Computed values

4H-SiC, W_C defect, 4H polytype, hexagonal (h) C site, charge +3, 1 unpaired electron, W relaxed off the site, like an interstitial beside a vacancy, no free-carrier scattering, 1e20 defects/cm³, 300 K, relaxation-time approximation
functional: HSE06 (partly with r2SCAN force constants) + T-matrix and Boltzmann transport
remark: the same calculation in r2SCAN missed its lab check on dopants that give free carriers; the defect's scattering is probably a little low; leaves out scattering by the defect's spin or reorientation; from a small supercell, whose images affect the defect strongly
phonon frequency (below which 50% of the heat is carried): 2.1 THz
phonon mean free path (below which 50% of the heat is carried): 650 nm

ZnInGaO4 (No. 160), Ir_Zn defect, ordered model, charge +3, no free-carrier scattering, 1e20 defects/cm³, 300 K, relaxation-time approximation
functional: r2SCAN + T-matrix and Boltzmann transport
remark: this method missed its lab check on dopants that give free carriers; the defect's scattering is probably a little low; the real, disordered material conducts heat much less well
phonon frequency (below which 50% of the heat is carried): 1.3 THz
phonon mean free path (below which 50% of the heat is carried): 280 nm